Formula, Space group, Case, Functional, Result
CaH₆Sr₂, "P6̄2m, hexagonal", -, r2SCAN, bulk modulus 44 GPa
BiRbSn, "P6₃mc, hexagonal", spin polarisation off, r2SCAN, volume 41.2 Å³ per atom
Ti4Mn2InAl, P-4m2, (110) surface, r2SCAN, surface energy 1.93 J/m²
FeHfNS₂, "C2/m, monoclinic", -, r2SCAN+rVV10, volume 16.7 Å³ per atom
SbScSe₂, "P2₁/m, monoclinic", -, r2SCAN+rVV10, density 4.88 g/cm³; energy above competing phases 45 meV/atom; cohesive energy 4.35 eV/atom
NaTlMgTiNbTe5, Pm, -, r2SCAN, density 6.21 g/cm³; energy above competing phases 71 meV/atom; cohesive energy 3.47 eV/atom; states at Fermi level 0.15 per eV per atom
Mo₅P₃, "Amm2, orthorhombic", -, r2SCAN+rVV10, energy of formation -0.45 eV per atom
CuF₆KNi, "Pnma, orthorhombic", -, r2SCAN+U, shear modulus 32 GPa; Young's modulus 72 GPa